compound, system, theory, remark, result
gaseous B(SiCl3)Cl2, name: dichloro(trichlorosilyl)borane, G0W0@ωB97X-D3(BJ)//ωB97X-D3(BJ), not checked against measurements, "vertical ionization energy from occupied level 11 (counted from the HOMO, degenerate levels as one) 25.7 eV; vertical ionization energy from occupied level 12 (counted from the HOMO, degenerate levels as one) 26.5 eV; vertical ionization energy from occupied level 13 (counted from the HOMO, degenerate levels as one) 26.9 eV"
gaseous CFBr2I, name: dibromofluoroiodomethane, G0W0@ωB97X-D3(BJ)//ωB97X-D3(BJ), not checked against measurements, "vertical ionization energy from occupied level 11 (counted from the HOMO, degenerate levels as one) 21.0 eV; vertical ionization energy from occupied level 12 (counted from the HOMO, degenerate levels as one) 22.8 eV; vertical ionization energy from occupied level 13 (counted from the HOMO, degenerate levels as one) 25.1 eV; vertical ionization energy from occupied level 14 (counted from the HOMO, degenerate levels as one) 26.8 eV; vertical ionization energy from occupied level 15 (counted from the HOMO, degenerate levels as one) 39.1 eV"
gaseous GeCl(NMe2), name: chloro(dimethylamido)germanium, G0W0@ωB97X-D3(BJ)//ωB97X-D3(BJ), not checked against measurements, "vertical ionization energy from occupied level 11 (counted from the HOMO, degenerate levels as one) 20.9 eV; vertical ionization energy from occupied level 12 (counted from the HOMO, degenerate levels as one) 23.3 eV; vertical ionization energy from occupied level 13 (counted from the HOMO, degenerate levels as one) 24.2 eV; vertical ionization energy from occupied level 14 (counted from the HOMO, degenerate levels as one) 28.0 eV"